{"compound": "4-layer stack of BN in Ab Ca Ab Ba stacking", "system": "stacking listed bottom to top, anions in uppercase", "method": "DFT-LDA", "remark": "not checked against measurements", "spacing between the facing atomic planes of layers 1 and 2 (from the bottom) [Å]": 3.224, "spacing between the facing atomic planes of layers 2 and 3 (from the bottom) [Å]": 3.230, "spacing between the facing atomic planes of layers 3 and 4 (from the bottom) [Å]": 3.253}